Compound, Space group, Case, Theory, Result
trigonal Tm2O2(CN2), "P-3m1, no. 164", -, DFT (r2SCAN), "max. principal κ_L (300 K, BTE, r2SCAN) 10.36 W/m-K"
monoclinic Cu2CdSiSeS3, "Cm, no. 8", temperature: 300, DFT (r2SCAN), "max. principal κ_L (300 K, BTE, r2SCAN) 4.48 W/m-K; isotopically pure average lattice thermal conductivity at room temperature (r2SCAN, BTE) 3.96 W/m-K; four-phonon contribution to the total scattering rate of heat-carrying phonons at room temperature (BTE, r2SCAN) 15.3 %; phonon mean free path at 50% cumulative lattice thermal conductivity at room temperature (BTE, r2SCAN) 131.2 nm; r2SCAN phonon thermal conductivity in the a direction at room temperature from Boltzmann transport theory 4.46 W/m-K; b-axis κ_l at room temperature obtained by solving the BTE with the r²SCAN functional 4.31 W/m-K"
triclinic DyTaO4, "P-1, no. 2", -, DFT (r2SCAN), "max. principal κ_L (300 K, BTE, r2SCAN) 4.29 W/m-K"
Cu2MgGeSe4, I-42m, -, r2SCAN+rVV10, "max. principal κ_L (300 K, BTE, r2SCAN) 5.06 W/m-K"
hexagonal AlSe, "P63/mmc, no. 194", -, r2SCAN+rVV10, "max. principal κ_L (300 K, BTE, r2SCAN) 35.19 W/m-K"
chalcopyrite BeSiAs2, "I-42d, no. 122", -, DFT (r2SCAN), "max. principal κ_L (300 K, BTE, r2SCAN) 124.89 W/m-K; increase in κ_L from natural abundance to isotopically pure at room temperature in r2SCAN 1.0 %"
monoclinic LiGe3SbTe5, "Cm, no. 8", temperature: 300, DFT (r2SCAN), "max. principal κ_L (300 K, BTE, r2SCAN) 1.01 W/m-K; isotopically pure average lattice thermal conductivity at room temperature (r2SCAN, BTE) 0.74 W/m-K; four-phonon contribution to the total scattering rate of heat-carrying phonons at room temperature (BTE, r2SCAN) 16.5 %; phonon mean free path at 50% cumulative lattice thermal conductivity at room temperature (BTE, r2SCAN) 7.9 nm; r2SCAN phonon thermal conductivity in the a direction at room temperature from Boltzmann transport theory 0.43 W/m-K; b-axis κ_l at room temperature obtained by solving the BTE with the r²SCAN functional 1.01 W/m-K"
trigonal YAlTeO6, "P312, no. 149", temperature: 300, DFT (r2SCAN), "max. principal κ_L (300 K, BTE, r2SCAN) 14.05 W/m-K; isotopically pure average lattice thermal conductivity at room temperature (r2SCAN, BTE) 13.14 W/m-K; four-phonon contribution to the total scattering rate of heat-carrying phonons at room temperature (BTE, r2SCAN) 2.6 %; phonon mean free path at 50% cumulative lattice thermal conductivity at room temperature (BTE, r2SCAN) 49.1 nm; r2SCAN phonon thermal conductivity in the a direction at room temperature from Boltzmann transport theory 14.05 W/m-K; b-axis κ_l at room temperature obtained by solving the BTE with the r²SCAN functional 14.05 W/m-K"
α-rhombohedral B, -, -, DFT (r2SCAN), "max. principal κ_L (300 K, BTE, r2SCAN) 172.09 W/m-K"
tetragonal ordered Mg0.5Cd0.25Zn0.25Se, "I-42m, no. 121", -, r2SCAN+rVV10, "max. principal κ_L (300 K, BTE, r2SCAN) 7.61 W/m-K"
trigonal BaCa2O3, "P-3m1, no. 164", "temperature: 300, grain: 1", DFT (r2SCAN), "max. principal κ_L (300 K, BTE, r2SCAN) 4.32 W/m-K; isotopically pure average lattice thermal conductivity at room temperature (r2SCAN, BTE) 3.98 W/m-K; four-phonon contribution to the total scattering rate of heat-carrying phonons at room temperature (BTE, r2SCAN) 10.1 %; phonon mean free path at 50% cumulative lattice thermal conductivity at room temperature (BTE, r2SCAN) 9.2 nm; r2SCAN phonon thermal conductivity in the a direction at room temperature from Boltzmann transport theory 4.32 W/m-K; b-axis κ_l at room temperature obtained by solving the BTE with the r²SCAN functional 4.32 W/m-K"
orthorhombic Cu2SiSe2S, "Cmc21, no. 36", -, DFT (r2SCAN), "max. principal κ_L (300 K, BTE, r2SCAN) 4.67 W/m-K"